## bare AlN(10-10), surface Al atom (bonded to 3 N, and to Ru of the adsorbate; 0.2 Å below the adsorbate-free surface's top heavy atom; one of 2 alike) beside adsorbed RuCp2 (with a ligand detached from its metal), coverage 1.08 per nm²
r2SCAN ΔSCF on r2SCAN+rVV10 geometries results
remark: its lab check passed, but had no case like this; partly dissociated, with a bond stretched by over 18%
ΔEB(Al 2p3/2) relative to the substrate line: 0.74 eV
Al 2p3/2 initial-state shift vs. the substrate line: 0.81 eV
final-state (screening) contribution to the Al 2p3/2 binding energy shift from the substrate line: -0.07 eV